crystal & symmetry & system & method & remark & result \\
\hline
cubic InSb & F$\bar{4}$3m & in shear on (111) along [11-2], other stresses relaxed & RPBE & - & true stress in shear at 21% strain 2.16 GPa; true stress in shear at 24.5% strain 2.32 GPa; true stress in shear at 28% strain 2.42 GPa; true stress in shear at 31.5% strain 2.46 GPa; true stress in shear at 35% strain 2.43 GPa; true stress in shear at 38.5% strain 2.35 GPa \\
tetragonal Pt$_{2}$Si & I4/mmm & suspended 0.46 nm diameter [110]-oriented nanowire, 6 atoms per repeat, as Pt4Si2 & r2SCAN & this method missed its lab check on elements' work functions; partly reconstructed from the ideal cut & WF 4.70 eV \\
C at the Σ3 (112)[1-10] symmetric tilt grain boundary (coherent twin) in bcc W & - & interstitial, 8.13 solute atoms per nm² & PBEsol + Landauer transport & the same calculation in r2SCAN missed its lab check on pure metals' clean boundaries; may not be converged & solute-induced increase in specific grain boundary resistance 0.552 fΩ m²; AR 1.52 fΩ m²; 1 − T̄ (T̄ = mean electron transmission probability) 58.3 %; G/A (Landauer) 0.3843 ×10¹⁵ S/m² \\
amorphous In-Zn mixed oxide with a molar In-to-Zn ratio of 2:1 & - & O atom (bonded to 2 In and 1 Zn; to 3 In and 1 Zn without the defect; 1.93 Å from the defect) at an O vacancy (charge +2; the missing O was bonded to 4 In and 1 Zn; nearest metals In at 2.3 Å, In at 2.3 Å, Zn at 2.4 Å, In at 2.4 Å and In at 2.5 Å) & r2SCAN & not checked against measurements; a learned potential made the glass; without the cell's charged background, about 0.2 eV higher per unit of positive charge; with the core hole its sign may differ & initial-state oxygen 1s core-electron binding energy minus its mean value in the film without defects 0.08 eV; initial-state O 1s core-level shift (CLS) from the same atom's binding energy in the pristine structure 0.20 eV \\